Computed values

AlB3Ga2N6 (space group P-62m, #189) by SOGGA => average high-frequency dielectric constant 4.353, long-wavelength index of refraction (isotropic average) 2.086
ordered TiIn0.5Al0.5 (space group P4/mmm, #123), (100) in-plane biaxial strain of +1.6% by AM05 => volume 17.5 A^3/atom
CO2 (carbon dioxide) (space group P42/mnm, #136), at 0.5 GPa by PBEsol+D3(BJ) => computed lowest direct bandgap 6.998 eV
intermetallic Ta5Ni (space group C2/m, #12) by WC (remark: doubtful: it includes the strain energy of another functional's geometry) => E_form -0.01 eV per atom